PBEsol gives a sheet of GeSb2S4 (+0.5% biaxial strain in its plane) (remark: doubtful) an average in-plane stress (tensile positive) of 0.550 N/m.